| Crystal | Space group | Functional | Result |
|---|---|---|---|
| Mn2VGa | Fm-3m, cubic | r²SCAN | minimum Mn–Ga interatomic distance 2.62 Å; minimum Mn–V interatomic distance 2.62 Å |
| Cs2AgScI6 | Fm-3m | r2SCAN+rVV10 | minimum Sc–I interatomic distance 2.88 Å; minimum Ag–I interatomic distance 2.99 Å; minimum Cs–I interatomic distance 4.15 Å |
| LaMg2MnN4 | Pmn2_1, orthorhombic | r²SCAN | minimum Mn–N interatomic distance 1.77 Å; minimum Mg–N interatomic distance 2.07 Å; minimum La–N interatomic distance 2.38 Å |
| Ca3Ga2Si3 | Cmcm | r²SCAN | Si–Si nearest-neighbor distance 2.31 Å; minimum Ga–Si interatomic distance 2.43 Å; minimum Ca–Ga interatomic distance 3.02 Å; minimum Ca–Si interatomic distance 3.06 Å |
| BaSr2(BO3)2 | C2/m, monoclinic | r²SCAN | minimum B–O interatomic distance 1.37 Å; minimum Sr–O interatomic distance 2.52 Å; minimum Ba–O interatomic distance 2.65 Å |
| Ni5PdSe12 | C2/m, monoclinic | r2SCAN+rVV10 | minimum Ni–Se interatomic distance 2.37 Å; minimum Pd–Se interatomic distance 2.49 Å |
| Rh2PdZn9 | P4/mmm, tetragonal | r²SCAN | minimum Rh–Zn interatomic distance 2.64 Å; Zn–Zn nearest-neighbor distance 2.65 Å; minimum Pd–Zn interatomic distance 2.67 Å |
| Zr2Ni2In | Cmmm, orthorhombic | r²SCAN | Ni–Ni nearest-neighbor distance 2.46 Å; minimum Ni–In interatomic distance 2.64 Å; minimum Zr–Ni interatomic distance 2.66 Å |
| Ca4RhPd2 | R-3m, rhombohedral | r²SCAN | minimum Ca–Pd interatomic distance 2.92 Å; minimum Ca–Rh interatomic distance 2.95 Å |
| HfNbCr | Imma | r²SCAN | Cr–Cr nearest-neighbor distance 2.65 Å; minimum Nb–Cr interatomic distance 2.66 Å; minimum Hf–Cr interatomic distance 3.09 Å |
| CrUI6 | C2/m | r2SCAN+U+rVV10 | minimum Cr–I interatomic distance 2.77 Å; minimum U–I interatomic distance 3.00 Å |
| Y4BBr6 | Pbam, orthorhombic | r2SCAN+rVV10 | minimum Y–B interatomic distance 2.54 Å; minimum Y–Br interatomic distance 2.87 Å |
| C7H7IO2 | P2_1, monoclinic | r2SCAN+rVV10 | minimum C–H interatomic distance 1.08 Å; minimum C–O interatomic distance 1.21 Å; C–C nearest-neighbor distance 1.34 Å; minimum C–I interatomic distance 2.09 Å |
| Pb2U3Se8 | C2/m, monoclinic | r2SCAN+rVV10 | minimum U–Se interatomic distance 2.76 Å; minimum Pb–Se interatomic distance 3.03 Å |
| Ba2MgAu6Al | R-3m, rhombohedral | r²SCAN | minimum Au–Al interatomic distance 2.51 Å; minimum Mg–Au interatomic distance 2.67 Å; minimum Ba–Au interatomic distance 3.49 Å |
| CeEuAl2O6 | Imm2, orthorhombic | r²SCAN | minimum Al–O interatomic distance 1.88 Å; minimum Ce–O interatomic distance 2.33 Å; minimum Eu–O interatomic distance 2.38 Å |
| TaMn2 Laves phase | - | r²SCAN | Mn–Mn nearest-neighbor distance 2.41 Å; minimum Ta–Mn interatomic distance 2.88 Å |
| Li2BiNpSe4 | P2/m, monoclinic | r²SCAN | minimum Li–Se interatomic distance 2.86 Å; minimum Np–Se interatomic distance 2.94 Å; minimum Bi–Se interatomic distance 2.95 Å |
| NaAgCuF6 | P42nm | r²SCAN | minimum Cu–F interatomic distance 1.87 Å; minimum Ag–F interatomic distance 2.09 Å; minimum Na–F interatomic distance 2.18 Å |
| RuPt2 | I4/mmm, tetragonal | r²SCAN | minimum Ru–Pt interatomic distance 2.70 Å |
| Mn2CoGe | P4/mmm, tetragonal | r²SCAN | minimum Mn–Co interatomic distance 2.60 Å; minimum Mn–Ge interatomic distance 2.60 Å |
| Cs2LiAlAs2 | Ibam | r2SCAN+rVV10 | minimum Al–As interatomic distance 2.52 Å; minimum Li–As interatomic distance 2.75 Å; minimum Cs–As interatomic distance 3.57 Å |
| Ca2Fe22O33 | P1, triclinic | r2SCAN+U | minimum Fe–O interatomic distance 1.88 Å; minimum Ca–O interatomic distance 2.29 Å |
| La2NiScSe5 | Cmc2_1, orthorhombic | r²SCAN | minimum Ni–Se interatomic distance 2.37 Å; minimum Sc–Se interatomic distance 2.67 Å; minimum La–Se interatomic distance 3.02 Å |
| MgV2Ni9 | P4/mmm, tetragonal | r²SCAN | minimum V–Ni interatomic distance 2.40 Å; Ni–Ni nearest-neighbor distance 2.46 Å; minimum Mg–Ni interatomic distance 2.51 Å |
| Ru5Ga6 | Immm | r²SCAN | minimum Ru–Ga interatomic distance 2.53 Å |
| Li2AgI3 | Cc, monoclinic | r2SCAN+rVV10 | minimum Li–I interatomic distance 2.74 Å; minimum Ag–I interatomic distance 2.83 Å |
| Ce3Ru2Au2Si4 | Immm, orthorhombic | r²SCAN | minimum Ru–Si interatomic distance 2.38 Å; Si–Si nearest-neighbor distance 2.38 Å; minimum Au–Si interatomic distance 2.48 Å; minimum Ce–Ru interatomic distance 3.18 Å; minimum Ce–Si interatomic distance 3.23 Å |
| ScNb2B4 | Immm, orthorhombic | r²SCAN | B–B nearest-neighbor distance 1.83 Å; minimum Nb–B interatomic distance 2.41 Å; minimum Sc–B interatomic distance 2.48 Å |
| LaNi4B4 | P42/n | r²SCAN | B–B nearest-neighbor distance 1.76 Å; minimum Ni–B interatomic distance 2.01 Å; minimum La–B interatomic distance 2.88 Å |
| HgNpSnI6 | P312, trigonal | r2SCAN+rVV10 | minimum Np–I interatomic distance 3.02 Å; minimum Sn–I interatomic distance 3.15 Å; minimum Hg–I interatomic distance 3.48 Å |
| MgIn3Ga3 | R-3 | r²SCAN | Ga–Ga nearest-neighbor distance 2.93 Å; minimum In–Ga interatomic distance 2.97 Å; minimum Mg–Ga interatomic distance 2.97 Å |